First-principles data

According to ωB97M-V//ωB97X-D3(BJ), gaseous PtMe (name: methylplatinum) has an anion relaxation energy (E<sub>relaxed</sub> − E<sub>neutral</sub> geometry) of -0.01 eV.
According to r2SCAN+rVV10//rev-vdW-DF2, the dissociation of adsorbed MoO<sub>2</sub>Br<sub>2</sub> into adsorbed MoO<sub>2</sub>Br and Br on Br-precovered Mo(110) (3.6 Br atoms per nm²) (1.12 nm² cell) (remark: the same calculation in rev-vdW-DF2 missed its lab check on clean surfaces' barriers; the saddle has no imaginary mode on a rigid slab; the layer rearranges into a higher form than its reference, and a lower one may exist) has an E<sub>TS</sub> relative to the gas-phase reactant of -4.98 eV and a transition-state destabilisation relative to the clean surface, both energies referenced to the gas (positive = less stable) of 0.77 eV.
According to PBEsol ΔSCF on r2SCAN+rVV10 geometries, a C atom (bonded to H and 2 C; one of 5 alike) of intact adsorbed aniline on hydroxyl-covered monoclinic HfO<sub>2</sub>(-111) with OH densities of 2.3 nm⁻² (terminal) and 2.3 nm⁻² (bridging) (coverage 0.76 per nm²) (remark: not checked against measurements) has a core-level C 1s binding-energy shift (relative to C bonded to H and 2 C in gaseous aniline, 1.39 and 1.40 Å from its heavy neighbours) of -0.09 eV.
According to r2SCAN ΔSCF, an O atom (neighbours Ga at 1.82 Å (which has 3 O), Ga at 1.89 Å (4 O), In at 2.22 Å (5 O); 2.98 Å from the defect) at an O vacancy (charge +2; the missing O was bonded to 1 Ga and 2 Zn; nearest metals Ga at 2.5 Å, Zn at 2.8 Å, Zn at 2.9 Å, In at 3.0 Å and Ga at 3.7 Å) in low-density a-InGaZnO<sub>4</sub> (ρ = 4.75 g/cm³) (remark: not checked against measurements; a learned potential made the glass; without the cell's charged background, about 0.2 eV higher per unit of positive charge) has a core-electron binding energy shift ΔCEBE of O 1s from the O mean in the defect-free film of 1.03 eV.
At the r2SCAN meta-GGA level, Si_Ta in a-TaN (mean over sites) (remark: not checked against measurements; a learned potential made the glass) shows a substitutional energy with respect to bulk silicon and bulk tantalum of 1.81 eV.
At the HSE06 hybrid DFT level, wurtzite Al<sub>0.83</sub>Sc<sub>0.17</sub>N doped with 12.5% Gd on the cation sites (stress-free, one quasi-random Al34Sc8Gd6N48 cell) (remark: the same calculation in r2SCAN+rVV10 missed its lab check) shows a k_t² of 15.1 %.
According to RPBE on rescaled r2SCAN geometries, cleavage through a sheet of Si on Ru sites in the (0001) plane of Ru in P63/mmc (3.95 Si per nm² or 1 per 4 primitive cells of the plane, neutral cell, cut between atomic planes 2.13 Å apart) (remark: not checked against measurements; may be of another magnetic state) has a W<sub>sep</sub>(with Si) − W<sub>sep</sub>(pure) per Si atom for rigid cleavage of -0.98 eV, a maximum traction under rigid separation (estimated at the r2SCAN peak-traction opening) of 32.0 GPa and a relative change in maximum cleavage stress with respect to the pristine crystal, estimated at the separation where the r²SCAN traction peaks of -8.4 %.
According to harmonic transition-state theory on optB88-vdW//rev-vdW-DF2, the reaction Cu(CH3N(CH3)CH2C(CH3)O)(dmap)* → Cu(dmap)* + CH3N(CH3)CH2C(CH3)O* on Al-terminated θ-CuAl2(001) (dmap: 1-dimethylamino-2-propoxide) (remark: the same calculation in rev-vdW-DF2 missed its lab check on barriers; a bond is so stretched that an adsorbate may be little more than its pieces; an earlier saddle may be higher) has a decadic logarithm of the forward rate coefficient in s⁻¹ at 200 °C of 7.1, a decadic logarithm of the forward rate coefficient in s⁻¹ at 300 °C of 8.1 and a decadic logarithm of the forward rate coefficient in s⁻¹ at 400 °C of 8.7.